{"formula": "trigonal CaLaRh", "sg": "P3m1, #156", "xc": "r2SCAN+rVV10", "exfoliation energy (E_exf) [meV/Å^2]": 51.8, "exfoliation energy [meV/atom]": 247, "exfoliation energy relative to a lower-energy bulk stacking [meV/Å^2]": 53.8, "monolayer density of states at the Fermi level [per eV per atom]": 0.98, "vacuum level shift ΔE_vac across the layer [eV]": 0.03}